B2Nb2Ru in P4/mnc, No. 128, cobalt in an interstitial position | r2SCAN | volume that one added Co atom takes up: 17.1 Å³ | change of the cell's net moment with one Co atom added: 0.00 μB